r2SCAN meta-GGA gives a substitutional S impurity at the O site (SO) (site 3 of 4) in Na2H2Ni3P2O10 (P-1, triclinic) (1 in 20) a theoretical maximum bandgap in the neighbourhood of the Fermi energy of 2.227 eV and a theoretical HOMO-LUMO gap of 2.227 eV.
optB86b-vdW gives the (100) surface of CaNiRuGe2 (I-4m2) (6.0 Å film) a workfunction of 4.30 eV.
MACE-MPA-0 (machine-learned potential) predicts that Pd13Ni2 (P-1, triclinic) (remark: without LO-TO splitting) has a maximum zone-center phonon frequency (no LO-TO splitting) of 202 cm-1.
HSE06+D3(BJ) gives SnPt4Se10 (P-3m1) an E_f of -0.46 eV atom⁻¹.
DD-RSH-CAM gives a substitutional Te impurity at the Cl site (TeCl) (2-fold site) in H4CdCN2OCl2 (P-1, triclinic) (1 in 8) a theoretical HOMO-LUMO gap of 3.049 eV, a net spin magnetic moment per cell of 1 μ_B and a maximum site-projected spin moment of 0.424 μ_B.
DFT (PBEsol) gives a (10-10)-oriented Sr2MgS3 surface (P-3m1, trigonal) (10.5 Å film) a specific surface energy of 0.95 J m⁻².
BEEF-vdW predicts that Zr2TiN (P6_3/mmc, hexagonal) has a theoretical energy band gap of 0.00 eV.
SevenNet-l3i5 (machine-learned potential) gives MoFe2Pt3 (P4/mmm, tetragonal) an E_f of -0.23 eV atom⁻¹.
r2SCAN meta-GGA predicts that CaPb4TeSe4 (I4/m) has an E_f of -0.94 eV atom⁻¹.
PBEsol+SOC gives Gd substituting for Bi in Bi2O2Se (I4/mmm) (1 in 10) a net spin magnetic moment per cell of 6.953 μ_B, a maximum site-projected spin moment of 6.733 μ_B and a largest magnitude of the atomic orbital moment μ_L of 0.025 μ_B.
WC predicts that a (100)-oriented Y3PSb2 surface (I4/mmm, tetragonal) (4.2 Å film) has an ionisation energy of 3.94 eV.
r2SCAN+SOC gives Nb10LiGa7 (P1) (middle pair) an average DOS within approximately ±0.4 eV of the Fermi level of 0.537 states/eV per atom.
SCAN+rVV10 gives Au substituting for Hg (site 4 of 4) in Hg4Zn2Se3Te3 (Pm) (1 in 8) (remark: doubtful: the moment doesn't fit the electron count, so bands are partly filled on this k-mesh) a net spin magnetic moment per cell of 0.629 μ_B and a maximum site-projected spin moment of 0.105 μ_B.
r2SCAN meta-GGA gives neutral Nb on the In site (NbIn) in NbIn (I4/mmm, tetragonal) (24-atom cell) an average DOS within approximately ±0.4 eV of the Fermi level of 0.639 states/eV per atom.
r2SCAN meta-GGA predicts that a (001)-oriented NbWMo2C2 surface (P2_1, monoclinic) (12.1 Å film) has a workfunction of 3.90 eV.
r2SCAN+D3(BJ)-ATM gives a sheet of Hf3PtS4Te4 (P2/m) (2 layers) an average DOS within approximately ±0.2 eV of the Fermi level of 0.276 states/eV per atom.
AM05 predicts that Ti5Se4 (I4/m, tetragonal) has an average DOS within approximately ±0.4 eV of the Fermi level of 0.789 states/eV per atom.
r2SCAN meta-GGA predicts that a slab cut parallel to the (11-20) plane of LiYbPb (about 10 Å thick, with Ag for the outermost Li) (remark: doubtful) has an average DOS within approximately ±0.2 eV of the Fermi level of 3.387 states/eV per atom.
PET-OMat-S (machine-learned potential) gives ScFeIrRh (F-43m) (remark: without LO-TO splitting) a maximum zone-center phonon frequency (no LO-TO splitting) of 257 cm-1.
r2SCAN meta-GGA gives PdSi7O16 (P1, triclinic) (middle pair) a net spin magnetic moment per cell of 2 μ_B and a maximum site-projected spin moment of 0.749 μ_B.
r2SCAN+rVV10 gives a substitutional Sb impurity at the Se site (SbSe) in CdZn5SeTe5 (P3m1, trigonal) (1 in 4) (remark: doubtful: it includes the strain energy of another functional's geometry) an energy of substitution of 2.38 eV.
MS2 gives Ca4Mg3 (R-3, rhombohedral) an average DOS within approximately ±0.4 eV of the Fermi level of 0.830 states/eV per atom.
HSE06 hybrid DFT predicts that a neutral Pd-on-Rh antisite in MgRh2PdB (P4/mmm) (30-atom cell, from the pure elements) (remark: doubtful: it includes the strain energy of another functional's geometry) has a formation energy E_f of -0.56 eV.
DFT (PBEsol) gives Zr5Fe4Rh (P4/mmm, tetragonal) an average DOS within approximately ±0.2 eV of the Fermi level of 0.647 states/eV per atom, a spin polarisation of the electronic states near the Fermi level of 36.81 %, an isotropic shear modulus μ (Hill approximation) of 53.45 GPa, a Hill-averaged Young's modulus of 145.1 GPa, a c11 of 265.8 GPa and a c12 of 107.3 GPa.